Simulation summary

formula	space group	theory	remark	magnetic moment [μB per atom]	experiment
AgZnInTe3	Cm	HSEsol	-	0.0	-
CdGa$_{4}$P$_{4}$S	Cm, monoclinic	HSE06+D3	-	0.0	-
Sr$_{3}$CuZn$_{3}$	Imm2, orthorhombic	DFT (r2SCAN)	-	0.0	-
GdSeF	P4/nmm, tetragonal	DFT (r2SCAN)	-	0.0	-
Mn$_{16}$Rh$_{15}$AuSi$_{16}$	Cm, monoclinic	DFT (r2SCAN)	-	1.3	-
LaPd$_{6}$Si$_{4}$	P$\bar{6}$m2, hexagonal	DFT-LDA	-	0.0	-
AgSn$_{7}$Ge$_{16}$O$_{48}$	C2, monoclinic	DFT (r2SCAN)	the magnetic order is undecided	0.0	-
SrGa$_{2}$Te$_{2}$Se$_{2}$	Cccm, orthorhombic	hybrid DFT (HSE06)	-	0.0	-
Li$_{32}$Ta$_{31}$VO$_{64}$	P$\bar{6}$m2, hexagonal	DFT (r2SCAN)	-	0.0	-
LiSbS	P4/nmm, tetragonal	r2SCAN+rVV10	-	0.0	-
NaAuSn	Pnma, orthorhombic	DFT (r2SCAN)	-	0.0	-
Zr$_{2}$Zn$_{3}$Al	R$\bar{3}$m, rhombohedral	DFT (PBEsol)	the magnetic order is undecided	0.1	-
CdGa$_{2}$Se$_{2}$S$_{2}$	C2, monoclinic	r2SCAN+rVV10	-	0.0	-
LiDy$_{4}$S$_{5}$	I4/m, tetragonal	r2SCAN+rVV10	4f moments left out	0.0	-
Fe$_{4}$Zn	I4/m, tetragonal	DFT (r2SCAN)	-	2.1	-
La$_{2}$Cd$_{2}$Zn$_{15}$	R$\bar{3}$m, rhombohedral	DFT (r2SCAN)	-	0.0	-
AgBSe$_{2}$	I$\bar{4}$2d, tetragonal	hybrid DFT (HSE06)	-	0.0	-
CuC$_{6}$O$_{4}$N$_{6}$H$_{4}$	C2/m, monoclinic	r2SCAN+rVV10	-	0.0	-
perovskite CaMoO$_{3}$	-	hybrid DFT (HSE06)	-	0.0	-
CaY3Ir8	R3m	DFT (r2SCAN)	-	0.0	-
zirconium nitride bromide	R$\bar{3}$m, rhombohedral	r2SCAN+D4	-	0.0	-
ReB2-type manganese diboride	-	DFT (r2SCAN)	-	0.0	MnB2 (P6/mmm): saturation moment per atom = 0.19 μB (per Mn atom, corrected for Mn3B4 impurity)
Nb$_{2}$Ru$_{3}$Ge$_{2}$	R3m, rhombohedral	DFT (r2SCAN)	-	0.0	-
AgZn$_{2}$BO$_{4}$	I$\bar{4}$2m, tetragonal	r2SCAN+rVV10	-	0.0	-